DFT results

With GGA-PBE, we obtain for C6 Nb1 Ta5 [No. 47] (under biaxial strain of +1.5% in the (001) plane) a distance from carbon to the furthest atom in its first coordination sphere of 2.275 Å and an out-of-plane strain ε⊥ for the (001) orientation of -0.826 %.
Calculations on Ag1 Ge1 Mn1 Pt1 [No. 216] with AM05 yield a near-Fermi-level density of states (DOS, window half-width ≈ 0.2 eV) of 0.359 states/eV per atom, an average band velocity magnitude at EF of 5.674 10⁵ m/s, a near-EF spin polarization of 1.52 % and a maximum site-projected spin moment of 3.748 Bohr magnetons.